When NiSrIO6 (C2) is calculated with DFT (r2SCAN), the ΔHf is -1.3 eV atom⁻¹.

When Bi2CaSe4 (R-3m) is calculated with r²SCAN+rVV10, the hydrostatic pressure coefficient of the energy gap is -122 meV/GPa, the computed band-gap deformation potential dE_g/d ln V is 4.10 eV, the computed direct-gap volume deformation potential aV is 4.10 eV and the bulk modulus B is 33.7 GPa.

We ran DFT (r2SCAN) on MgSr3Sb2O9 (P-3m1) and found that its Sb 5s electron count per atom (filled states) is 0.6, its centre of gravity of the occupied Sb 5s states with respect to the top of the valence band is -8.20 eV, its Sb 5p electron count per atom (filled states) is 1.0, its centre of gravity of the occupied Sb 5p states with respect to the top of the valence band is -4.75 eV, its O 2p electron count per atom (filled states) is 5.2 and its centre of gravity of the occupied O 2p states with respect to the top of the valence band is -2.17 eV.

When C14H16N2 (P21/c) is calculated with r²SCAN+rVV10, the C 2p electron count per atom (filled states) is 2.8, the centre of gravity of the occupied C 2p states with respect to the top of the valence band is -5.41 eV, the H 1s electron count per atom (filled states) is 0.7, the centre of gravity of the occupied H 1s states with respect to the top of the valence band is -6.41 eV, the N 2p electron count per atom (filled states) is 3.6 and the centre of gravity of the occupied N 2p states with respect to the top of the valence band is -5.45 eV.

When LiXe3F12As (P21) is calculated with r²SCAN+rVV10, the avg. Bader charge (Li) is 0.92 e, the avg. Bader charge (As) is 3.26 e, the avg. Bader charge (Xe) is 1.28 e and the avg. Bader charge (F) is -0.67 e.

When FrPtP (P21/c) is calculated with r²SCAN+rVV10, the average atomic basin volume of francium from Bader analysis is 37.6 Å3, the average atomic basin volume of platinum from Bader analysis is 25.6 Å3 and the average atomic basin volume of phosphorus from Bader analysis is 23.2 Å3.

When K2CuAsCl6 (C2) is calculated with r²SCAN+rVV10, the avg. Bader charge (K) is 0.88 e, the avg. Bader charge (Cu) is 0.71 e, the avg. Bader charge (As) is 1.30 e and the avg. Bader charge (Cl) is -0.63 e.

We ran DFT (r2SCAN) on InZnTi2 (P4/mmm) and found that its Ti 3d partial density of states at the Fermi level per eV per Ti atom is 0.39, its Zn 3d partial density of states at the Fermi level per eV per Zn atom is 0.008, its In 5s partial density of states at the Fermi level per eV per In atom is 0.002 and its In 5p partial density of states at the Fermi level per eV per In atom is 0.13.

When ThLa2 (I4/mmm) is calculated with DFT (r2SCAN), the σ_abs/V for a small spherical nanoparticle in water at λ = 400–700 nm is 10 μm²/μm³ and the σ_abs/V for a small spherical nanoparticle in water at λ = 700–1350 nm is 2.6 μm²/μm³.

When K3Np2O5F2 (I4/mmm) is calculated with r²SCAN shifted to the HSE06 gap, the refractive index n (λ → ∞) is 1.89, the clamped-ion dielectric permittivity ε(∞) is 3.56, the n at 589 nm is 2.01, the zero-frequency electronic birefringence Δn(0) is 0.200, the optical birefringence at 589 nm is 0.280 and the absorption threshold for vertical transitions at α = 1 μm⁻¹ is 2.69 eV.

When GaNi7As2 (I4/mmm) is calculated with DFT (r2SCAN), the As 4s electron count per atom (filled states) is 1.6, the normalized first moment of the occupied As 4s projected density of states about EF is -12.75 eV, the As 4p electron count per atom (filled states) is 3.9 and the normalized first moment of the occupied As 4p projected density of states about EF is -5.23 eV.

We ran DFT (r2SCAN) on Ag5BiF8 (I-4) and found that its computed direct gap Eg,dir with spin-orbit coupling included is 2.19 eV.

When C16H13NO3 (P21) is calculated with r²SCAN+rVV10, the energy above hull (E_hull) is 186 meV/atom, the cohesive energy per atom is 5.25 eV atom⁻¹ and the density is 1.50 g/cm³.

When V2MnCdO7 (C2) is calculated with r²SCAN+U, the mean atomic volume is 13 Å^3/atom.

When Ca5B3O9F (Cm) is calculated with DFT (r2SCAN), the B/G is 2.63, the longitudinal speed of sound is 7.06 km s⁻¹, the shear wave velocity is 3.55 km s⁻¹, the mean acoustic wave velocity is 3.98 km s⁻¹, the Debye temp. is 509 K and the minimum phonon thermal conductivity is 1.5 W/m-K.

When Ga3CoCa2 (P63/mmc) is calculated with DFT (r2SCAN), the size of the Co NMR quadrupolar coupling CQ is 7.27 MHz, the highest ν_NQR(Co) is 1.45 MHz, the principal EFG component Vzz at the Ga site is -8.65 ×10²¹ V/m², the EFG asymmetry parameter η at the Ga site is 0.12, the size of the Ga NMR quadrupolar coupling CQ is 35.8 MHz and the highest ν_NQR(Ga) is 17.9 MHz.

We ran DFT (r2SCAN) on CaP3 (C2/m) and found that its 11 component of the elastic stiffness tensor in Voigt notation is 115 GPa, its 12 component of the elastic stiffness tensor in Voigt notation is 25.1 GPa, its 13 component of the elastic stiffness tensor in Voigt notation is 30.5 GPa, its 22 component of the elastic stiffness tensor in Voigt notation is 126 GPa, its 23 component of the elastic stiffness tensor in Voigt notation is 35.3 GPa and its 33 component of the elastic stiffness tensor in Voigt notation is 98.8 GPa.

We ran DFT (r2SCAN) on Sc3MnGa2 (Cmmm) (remark: metallic, and in good metals electrons carry most of the heat) and found that its B/G is 1.95, its longitudinal speed of sound is 5.24 km s⁻¹, its shear wave velocity is 2.89 km s⁻¹, its mean acoustic wave velocity is 3.22 km s⁻¹, its Debye temp. is 360 K and its minimum phonon thermal conductivity is 0.86 W/m-K.

We ran r²SCAN+rVV10 on C12H14N4O5 (P-1) and found that its computed lowest direct bandgap is 2.02 eV.

We ran DFT (r2SCAN) on CaNiSn (Pnma) and found that its first-neighbor distance r(Ni–Sn) is 2.62 Å and its first-neighbor distance r(Ca–Ni) is 3.03 Å.

We ran r²SCAN+rVV10 on Cs3TbBi2Te6 (C2/m) and found that its hole mass 2° off the ab-plane normal is 5.5 m0 and its hole effective mass perpendicular to that direction is 0.77 m0.

We ran r²SCAN+U on TiHfCrO6 (P42nm) and found that its in-plane electron effective mass m*ab is 5.3 m0 and its me*[001] is 3.5 m0.

We ran r²SCAN+U shifted to the HSE06 gap on MoCoSr2O6 (P21/c) and found that its computed absorption edge offset above Eg is 0.28 eV, its absorption threshold for vertical transitions at α = 10 μm⁻¹ is 3.06 eV, its optical absorption coefficient for vertical transitions at a wavelength of 589 nm is 0.00 per μm and its ideal solar conversion efficiency of a 0.5 micron thick PV cell without phonon-assisted absorption is 5.8 %.

When CdV2(P2O7)2 (P-1) is calculated with r²SCAN+U, the hole effective mass at 17° from [1−1−1] is 3.9 m0, the hole effective mass mh* at 24° from the b* axis is 5.9 m0 and the hole effective mass at 25° from the a axis is 8.7 m0.

When CaCo4B4 (P42/n) is calculated with DFT (r2SCAN), the Co 3d electron count per atom (filled states) is 7.8, the normalized first moment of the occupied Co 3d projected density of states about EF is -2.52 eV, the B 2p electron count per atom (filled states) is 2.7 and the normalized first moment of the occupied B 2p projected density of states about EF is -4.50 eV.

We ran DFT (r2SCAN) on Mg2CuBaS4 (Cmcm) and found that its ε2 at 0.5 eV excluding the intraband (Drude) term is 18, its ε2 at 0.75 eV excluding the intraband (Drude) term is 2.4, its ε2 at 1 eV excluding the intraband (Drude) term is 3.4, its ε2 at 1.25 eV excluding the intraband (Drude) term is 1.6, its ε2 at 1.5 eV excluding the intraband (Drude) term is 1.1 and its ε2 at 2 eV excluding the intraband (Drude) term is 1.5.

We ran DFT (r2SCAN) on Mg3Sc (P63/mmc) and found that its L* value is 81, its a* (CIELAB colour) is 4, its CIE 1976 b* coordinate is 6 and its CIELAB chroma C* is 7.

We ran DFT (r2SCAN) on Ga2Mn2Ge (C2/m) and found that its Mn 3d partial density of states at the Fermi level per eV per Mn atom is 0.49, its Ga 4s partial density of states at the Fermi level per eV per Ga atom is 0.043, its Ga 4p partial density of states at the Fermi level per eV per Ga atom is 0.15, its Ge 4s partial density of states at the Fermi level per eV per Ge atom is 0.038 and its Ge 4p partial density of states at the Fermi level per eV per Ge atom is 0.19.

We ran r²SCAN+U on melilite CoSr2Ge2O7 and found that its 11 component of the elastic stiffness tensor in Voigt notation is 131 GPa, its 12 component of the elastic stiffness tensor in Voigt notation is 74.2 GPa, its 13 component of the elastic stiffness tensor in Voigt notation is 53.8 GPa, its 33 component of the elastic stiffness tensor in Voigt notation is 139 GPa, its 44 component of the elastic stiffness tensor in Voigt notation is 30.4 GPa and its 66 component of the elastic stiffness tensor in Voigt notation is 44.1 GPa.

When RhPtZn4 (C2/m) is calculated with DFT (r2SCAN), the average atomic basin volume of rhodium from Bader analysis is 17.0 Å3, the average atomic basin volume of platinum from Bader analysis is 19.6 Å3 and the average atomic basin volume of zinc from Bader analysis is 11.6 Å3.

We ran DFT (r2SCAN) on Ba2O5S (C2/m) and found that its 46 component of the elastic stiffness tensor in Voigt notation is 3.2 GPa.

We ran DFT (r2SCAN) on AlIn5Ca (P4/mmm) and found that its ε2 at 0.5 eV excluding the intraband (Drude) term is 116, its ε2 at 0.75 eV excluding the intraband (Drude) term is 52, its ε2 at 1 eV excluding the intraband (Drude) term is 46, its ε2 at 1.25 eV excluding the intraband (Drude) term is 39, its ε2 at 1.5 eV excluding the intraband (Drude) term is 28 and its ε2 at 2 eV excluding the intraband (Drude) term is 14.